HSE06 run on orthorhombic YRh2Bi2 (010) (space group Pmmn, orthorhombic), 9.5 Å slab finished: calculated Eg = 0.00 eV
PBEsol run on tetragonal Ti4MoC4 (100) (space group I4/m, tetragonal), 10.1 Å slab finished: electronic DOS in a window of about ±0.2 eV centered on the Fermi energy = 0.468 states/eV per atom
WC run on Pd6Ag5Sn (space group P2/m), neutral Pd-on-Ag antisite (next to 4 Ag and 8 Pd), 24-atom cell finished: electronic DOS in a window of about ±0.4 eV centered on the Fermi energy = 0.418 states/eV per atom
r²SCAN run on L21 FeCo2Ge, Co-site Pd, sublattice concentration 1/16 (remark: doubtful) finished: electronic DOS in a window of about ±0.4 eV centered on the Fermi energy = 0.409 states/eV per atom
optPBE-vdW run on monoclinic In2Te (001) (space group C2/m, monoclinic), 18.5 Å slab (remark: doubtful: it includes the strain energy of another functional's geometry) finished: surface energy γ = 0.11 J/m2
r²SCAN run on hexagonal ZrAgAl (11-20) (space group P6_3/mmc, hexagonal), 4.5 Å slab finished: surface energy γ = 1.46 J/m2
HSE12s run on monoclinic ordered HfSnS2.5Te1.5 (space group Cm, monoclinic), neutral Te vacancy defect (4-fold site), simulation box of 36 atoms (remark: doubtful: the average over energy may be far from the value at the Fermi level itself, and can even change the other way) finished: electronic DOS in a window of about ±0.4 eV centered on the Fermi energy = 0.080 states/eV per atom
r2SCAN+SOC run on tetragonal BaCaLa (space group P4/nmm, tetragonal) finished: electronic DOS in a window of about ±0.2 eV centered on the Fermi energy = 1.323 states/eV per atom
PBEsol run on SnTe3 (space group P4/nmm), (100) surface, 11.0 Å film (remark: doubtful) finished: electronic DOS in a window of about ±0.2 eV centered on the Fermi energy = 0.381 states/eV per atom
r²SCAN run on tetragonal MnRu5Al4 (space group P4/mmm, tetragonal) finished: magnetic moment = 0.21 μ_B/atom
mBEEF run on tetragonal Ba2CuO4 (001) (space group I4/mmm, tetragonal), 6.4 Å slab finished: electron work function = 3.37 eV
r2SCAN+SOC run on monoclinic Pd6Cu2Ge (100) (space group C2/m, monoclinic), 8.0 Å slab (remark: doubtful) finished: electronic DOS in a window of about ±0.2 eV centered on the Fermi energy = 0.569 states/eV per atom